First-principles data

Calculations on a Zn atom (bonded to 1 H at 1.84 Å and 4 O at 2.01 to 2.18 Å; bonded to the added H; 0.2 Å into the amorphous InGaZn4O7 from the interface) at an O vacancy with added 2 H (charge +2; 1.4 Å into the amorphous InGaZn4O7 from the interface) in a stack of amorphous HfO2 on amorphous InGaZn4O7 with r2SCAN ΔSCF on HSE06 geometries (remark: atoms' shifts narrowly missed their lab check; one small model of the interface; includes a wider rearrangement of the stack; atoms move off their sites) yield a ΔE_B(Zn 2p) referenced to the average line position inside the a-InGaZn4O7 layer without the defect of 0.05 eV.
Calculations on a Zn atom (bonded to 3 O at 1.86 to 1.91 Å; 3.0 Å from the defect's centre; 1.6 Å into the amorphous InGaZn4O7 from the interface) at an O vacancy with added S (charge +6; 0.9 Å into the amorphous Al2O3 from the interface) in a stack of a-Al2O3/a-InGaZn4O7 stack with r2SCAN ΔSCF on HSE06 geometries (remark: atoms' shifts narrowly missed their lab check; one small model of the interface; includes a wider rearrangement of the stack; an unsure alignment; atoms move off their sites; the passivant doesn't stay bonded at the defect) yield a Zn 2p core-level shift relative to the same atom in the defect-free structure of 1.40 eV.
Calculations on a Zn atom (with a share of the trapped electrons; neighbours O at 1.97, 2.02 and 2.02 Å; nearest metal Zn at 2.32 Å; 2.17 Å from the defect) at an O vacancy holding one H (charge -1; as H on metal; the missing O was bonded to 5 Zn; nearest metals Zn at 2.0 Å, Zn at 2.0 Å, Zn at 2.2 Å, Zn at 2.4 Å and Zn at 2.5 Å) in amorphous Ga-Zn-O with Ga:Zn = 1:5 with HSE06 ΔSCF on r2SCAN geometries (remark: not checked against measurements; a learned potential made the glass; it may ionize in a larger cell; metals trap two of the electrons, and in HSE06 such forms are almost never as stable as charge +1; without the cell's charged background, about 0.2 eV higher per unit of positive charge) yield a Zn 2p BE shift vs. mean Zn BE of the defect-free film of -0.79 eV.
Calculations on a Zn atom (neighbours O at 1.90 and 1.96 Å; H at 1.55 Å; nearest metal Zn at 2.98 Å; 1.55 Å from the defect) at an O vacancy holding two H (charge 0; as two H on metals; the missing O was bonded to 3 In and 1 Ga; nearest metals Ga at 1.9 Å, In at 2.3 Å, In at 2.4 Å, In at 2.8 Å and Zn at 3.3 Å) in low-density a-InGaZnO4 (ρ = 5.53 g/cm³) with LAK ΔSCF on r2SCAN geometries (remark: not checked against measurements; a learned potential made the glass; includes a lasting rearrangement of the glass) yield a Zn 2p BE shift vs. mean Zn BE of the defect-free film of 0.48 eV.
Calculations on a Zn atom (with a share of the trapped electrons; neighbours O at 1.99, 2.05 and 2.05 Å; nearest metal Zn at 2.51 Å; 4.37 Å from the defect) at interstitial H (charge -1; as a hydroxyl; nearest metals Zn at 2.5 Å, Ga at 2.5 Å, Zn at 2.5 Å, Ga at 2.7 Å and Zn at 3.0 Å) in amorphous In-Ga-Zn oxide (In:Ga:Zn = 1:3:6) with HSE06 ΔSCF on r2SCAN geometries (remark: not checked against measurements; a learned potential made the glass; metals trap two of the electrons, and in HSE06 such forms are almost never as stable as charge +1; includes a lasting rearrangement of the glass; without the cell's charged background, about 0.2 eV higher per unit of positive charge) yield a Zn 2p BE shift vs. mean Zn BE of the defect-free film of -0.02 eV.
Calculations on a Zn atom (with a share of the trapped electrons; neighbours O at 1.97, 2.00 and 2.01 Å; nearest metal In at 2.65 Å; 2.88 Å from the defect) at an O vacancy holding one H (charge -1; as H on metal; the missing O was bonded to 1 Ga and 3 Zn; nearest metals Ga at 1.8 Å, Zn at 1.9 Å, Zn at 2.5 Å, Zn at 2.9 Å and Zn at 3.3 Å) in a-InGaZnO (In:Ga:Zn = 2:1:3) with LAK ΔSCF on r2SCAN geometries (remark: not checked against measurements; a learned potential made the glass; it may ionize in a larger cell; metals trap two of the electrons, and in HSE06 such forms are almost never as stable as charge +1; without the cell's charged background, about 0.2 eV higher per unit of positive charge) yield a Zn 2p BE shift vs. mean Zn BE of the defect-free film of -0.52 eV.
Calculations on a Zn atom (neighbours O at 1.93, 1.96 and 2.00 Å; H at 1.65 Å; nearest metal Ga at 2.81 Å; 1.65 Å from the defect) at interstitial H (charge -1; as H on metal; nearest metals Zn at 1.7 Å, Ga at 1.7 Å, Ga at 2.8 Å, Ga at 3.0 Å and Ga at 3.4 Å) in amorphous Ga-Zn-O with Ga:Zn = 2:1 with r2SCAN ΔSCF (remark: not checked against measurements; a learned potential made the glass; usually not the lowest form at this charge; without the cell's charged background, about 0.2 eV higher per unit of positive charge) yield a Zn 2p BE shift vs. mean Zn BE of the defect-free film of 0.75 eV.
Calculations on a Zn atom (with a share of the trapped electrons; neighbours O at 1.96, 2.02 and 2.04 Å; nearest metal In at 2.55 Å; 2.52 Å from the defect) at an O vacancy holding one H (charge -1; as H on metal; the missing O was bonded to 4 Zn; nearest metals Zn at 1.9 Å, Zn at 1.9 Å, Zn at 2.0 Å, Zn at 2.5 Å and In at 3.0 Å) in amorphous In-Zn-O with In:Zn = 1:5 with r2SCAN ΔSCF (remark: not checked against measurements; a learned potential made the glass; it may ionize in a larger cell; metals trap two of the electrons, and in HSE06 such forms are almost never as stable as charge +1; without the cell's charged background, about 0.2 eV higher per unit of positive charge) yield a Zn 2p BE shift vs. mean Zn BE of the defect-free film of 0.17 eV.
Calculations on the nearest metal to an H on metal at interstitial H (charge -1) in a-InGaZnO (In:Ga:Zn = 2:3:1) with LAK ΔSCF on r2SCAN geometries (remark: not checked against measurements; a learned potential made the glass; without the cell's charged background, about 0.2 eV higher per unit of positive charge; some sites include a lasting rearrangement of the glass; most sites probably have a lower form) yield a mean Zn 2p core-level binding-energy shift over 6 Zn sites (relative to the Zn mean in the defect-free film) of -0.03 eV, a Zn 2p CLS (min. of 6 Zn sites, site BE minus average Zn BE in the defect-free film) of -0.40 eV, a XPS binding-energy shift of Zn 2p from the zinc average in the defect-free film (highest value among 6 sites where the probed atom is Zn) of 0.65 eV, a chemical shift of the Zn 2p binding energy with respect to its average in the defect-free film, averaged over the 3 Zn atoms bound to 3 O and 1 H of 0.24 eV and a chemical shift of the Zn 2p binding energy with respect to its average in the defect-free film, averaged over the 3 Zn atoms bound to 4 O and 1 H of -0.30 eV.
Calculations on a Zn atom (bonded to 4 O at 1.91 to 2.17 Å; 2.3 Å from the defect's centre; 0.2 Å into the amorphous HfO2 from the interface) at interstitial H (charge +1; 1.0 Å into the amorphous InGaZnO4 from the interface) in a stack of amorphous HfO2 on amorphous InGaZnO4 with r2SCAN ΔSCF on HSE06 geometries (remark: atoms' shifts narrowly missed their lab check; one small model of the interface) yield a Zn 2p core-level shift relative to the same atom in the defect-free structure of 0.36 eV.
With LAK ΔSCF on r2SCAN geometries, we obtain for a Zn atom (neighbours O at 1.91, 1.91 and 2.06 Å; H at 1.64 Å; nearest metal Ga at 3.01 Å; 1.64 Å from the defect) at an O vacancy with one H 2.6 Å away (charge -1; as H on metal; the missing O was bonded to 3 In and 1 Zn; the metals nearest to the vacant site are Ga at 1.7 Å, In at 1.7 Å, In at 2.5 Å, In at 2.9 Å and Zn at 3.2 Å) in a-InGaZnO (In:Ga:Zn = 4:1:1) (remark: not checked against measurements; a learned potential made the glass; metals trap two of the electrons, and in HSE06 such forms are almost never as stable as charge +1; without the cell's charged background, about 0.2 eV higher per unit of positive charge) a Zn 2p BE shift vs. mean Zn BE of the defect-free film of -0.41 eV.
Calculations on a Zn atom (neighbours O at 1.88, 1.88 and 1.90 Å; nearest metal Zn at 2.63 Å; 2.14 Å from the defect) at an O vacancy (charge +2; the missing O was bonded to 2 In and 2 Zn; nearest metals Zn at 2.1 Å, In at 2.2 Å, In at 2.6 Å, Zn at 2.8 Å and Zn at 3.1 Å) in amorphous In-Ga-Zn oxide (In:Ga:Zn = 5:1:6) with LAK ΔSCF on r2SCAN geometries (remark: not checked against measurements; a learned potential made the glass; without the cell's charged background, about 0.2 eV higher per unit of positive charge) yield a Zn 2p BE shift vs. mean Zn BE of the defect-free film of 0.87 eV.
With r2SCAN ΔSCF, we obtain for a Zn atom (neighbours O at 1.95, 1.98, 2.16 and 2.28 Å; H at 1.77 Å; nearest metal In at 3.10 Å; 1.77 Å from the defect) at interstitial H (charge -1; as H on metal; nearest metals Zn at 1.8 Å, In at 1.8 Å, In at 2.7 Å, Zn at 3.3 Å and Zn at 3.3 Å) in amorphous In-Ga-Zn oxide (In:Ga:Zn = 3:2:1) (remark: not checked against measurements; a learned potential made the glass; usually not the lowest form at this charge; without the cell's charged background, about 0.2 eV higher per unit of positive charge) a Zn 2p BE shift vs. mean Zn BE of the defect-free film of -0.23 eV.
Calculations on the nearest metal to an H on metal at an O vacancy holding two H (charge 0) in a-InGaZnO (In:Ga:Zn = 1:2:1) with HSE06 ΔSCF on r2SCAN geometries (remark: not checked against measurements; a learned potential made the glass; some sites include a lasting rearrangement of the glass) yield a mean Zn 2p core-level binding-energy shift over 4 Zn sites (relative to the Zn mean in the defect-free film) of 0.12 eV, a Zn 2p CLS (min. of 4 Zn sites, site BE minus average Zn BE in the defect-free film) of -0.36 eV, a XPS binding-energy shift of Zn 2p from the zinc average in the defect-free film (highest value among 4 sites where the probed atom is Zn) of 0.47 eV and a 1σ spread of the Zn 2p core-level binding-energy shift over 4 sites where that atom is Zn of 0.40 eV.
Calculations on a Zn atom (with a share of the trapped electrons; neighbours O at 1.95, 2.01 and 2.07 Å; nearest metal Ga at 2.41 Å; 1.89 Å from the defect) at an O vacancy holding one H (charge -1; as H on metal; the missing O was bonded to 1 In, 1 Ga and 1 Zn; nearest metals Ga at 1.8 Å, Zn at 1.9 Å, Zn at 2.5 Å, In at 2.7 Å and Ga at 3.6 Å) in a-InGaZnO (In:Ga:Zn = 2:1:2) with LAK ΔSCF on r2SCAN geometries (remark: not checked against measurements; a learned potential made the glass; it may ionize in a larger cell; metals trap two of the electrons, and in HSE06 such forms are almost never as stable as charge +1; without the cell's charged background, about 0.2 eV higher per unit of positive charge) yield a Zn 2p BE shift vs. mean Zn BE of the defect-free film of -0.50 eV.
With r2SCAN ΔSCF, we obtain for the Si(Ga)–Zn(Ga) complex in CuAu-I ordered In0.5Ga0.5As (In and Ga in alternate (001) planes (the real alloy is mostly random), charge 0, atom: Zn with 4 As at 2.46 to 2.53 Å, part of the defect) (remark: such values missed their lab check, which had only other elements; one k-point can split like atoms by about 0.3 eV) a Zn 2p core-level binding energy shift relative to substitutional Zn on the Ga site in charge state -1 of 0.28 eV, an initial-state term of ΔE_B(Zn 2p) (reference: Zn on the Ga site, defect charge -1) of 0.26 eV and a final-state component of the Zn 2p CLS (vs. Zn_Ga with q = -1) of 0.02 eV.
With HSE06 ΔSCF on r2SCAN geometries, we obtain for a Zn atom (neighbours O at 1.96, 1.96 and 2.03 Å; H at 1.62 Å; nearest metal In at 2.80 Å; 1.62 Å from the defect) at an O vacancy holding one H (charge -1; as H on metal; the missing O was bonded to 2 In and 2 Zn; nearest metals In at 1.9 Å, Zn at 2.1 Å, Zn at 2.1 Å, In at 2.2 Å and Zn at 3.5 Å) in amorphous In-Zn-O with In:Zn = 1:2 (remark: not checked against measurements; a learned potential made the glass; it may ionize in a larger cell; metals trap two of the electrons, and in HSE06 such forms are almost never as stable as charge +1; without the cell's charged background, about 0.2 eV higher per unit of positive charge) a Zn 2p BE shift vs. mean Zn BE of the defect-free film of -0.02 eV.
Calculations on the nearest metal to an H on metal at interstitial H (charge -1) in amorphous In-Zn-O with In:Zn = 5:1 with r2SCAN ΔSCF (remark: not checked against measurements; a learned potential made the glass; without the cell's charged background, about 0.2 eV higher per unit of positive charge; some sites include a lasting rearrangement of the glass; most sites probably have a lower form) yield a mean Zn 2p core-level binding-energy shift over 5 Zn sites (relative to the Zn mean in the defect-free film) of -0.07 eV, a Zn 2p CLS (min. of 5 Zn sites, site BE minus average Zn BE in the defect-free film) of -0.25 eV and a XPS binding-energy shift of Zn 2p from the zinc average in the defect-free film (highest value among 5 sites where the probed atom is Zn) of 0.12 eV.
With LAK ΔSCF on r2SCAN geometries, we obtain for a Zn atom (with a share of the trapped electrons; neighbours O at 1.89, 1.98 and 2.27 Å; nearest metal Ga at 2.33 Å; 1.76 Å from the defect) at an O vacancy with one H 3.9 Å away (charge -1; as H on metal; the missing O was bonded to 2 In and 1 Zn; the metals nearest to the vacant site are Ga at 1.1 Å, Zn at 1.8 Å, Zn at 2.0 Å, In at 3.3 Å and Zn at 3.4 Å) in a-InGaZnO (In:Ga:Zn = 3:1:1) (remark: not checked against measurements; a learned potential made the glass; it may ionize in a larger cell; metals trap two of the electrons, and in HSE06 such forms are almost never as stable as charge +1; without the cell's charged background, about 0.2 eV higher per unit of positive charge) a Zn 2p BE shift vs. mean Zn BE of the defect-free film of -0.16 eV.
Calculations on a Zn atom (neighbours O at 1.96, 2.07 and 2.09 Å; H at 1.67 Å; nearest metal Zn at 2.84 Å; 1.67 Å from the defect) at an O vacancy holding one H (charge -1; as H on metal; the missing O was bonded to 3 In and 1 Zn; nearest metals In at 1.6 Å, In at 2.0 Å, Zn at 2.3 Å, In at 2.7 Å and In at 3.6 Å) in amorphous In-Zn-O with In:Zn = 1:3 with HSE06 ΔSCF on r2SCAN geometries (remark: not checked against measurements; a learned potential made the glass; it may ionize in a larger cell; metals trap two of the electrons, and in HSE06 such forms are almost never as stable as charge +1; without the cell's charged background, about 0.2 eV higher per unit of positive charge) yield a Zn 2p BE shift vs. mean Zn BE of the defect-free film of -0.05 eV.
Calculations on a Zn atom (neighbours O at 1.93, 1.94 and 1.97 Å; H at 1.67 Å; nearest metal Zn at 2.72 Å; 1.67 Å from the defect) at an O vacancy holding two H (charge 0; as two H on metals; the missing O was bonded to 3 In; nearest metals In at 1.9 Å, In at 2.3 Å, In at 2.4 Å, Zn at 3.2 Å and Zn at 3.3 Å) in amorphous In-Zn-O with In:Zn = 1:1 with LAK ΔSCF on r2SCAN geometries (remark: not checked against measurements; a learned potential made the glass; includes a lasting rearrangement of the glass) yield a Zn 2p BE shift vs. mean Zn BE of the defect-free film of -0.27 eV.
Calculations on a Zn atom (neighbours O at 1.90, 2.00 and 2.05 Å; H at 1.62 Å; nearest metal In at 2.75 Å; 1.62 Å from the defect) at an O vacancy holding one H (charge -1; as H on metal; the missing O was bonded to 3 In and 1 Zn; nearest metals In at 2.0 Å, In at 2.0 Å, Zn at 2.3 Å, In at 2.5 Å and In at 3.7 Å) in amorphous In-Ga-Zn oxide (In:Ga:Zn = 5:1:3) with LAK ΔSCF on r2SCAN geometries (remark: not checked against measurements; a learned potential made the glass; it may ionize in a larger cell; metals trap two of the electrons, and in HSE06 such forms are almost never as stable as charge +1; without the cell's charged background, about 0.2 eV higher per unit of positive charge) yield a Zn 2p BE shift vs. mean Zn BE of the defect-free film of -0.56 eV.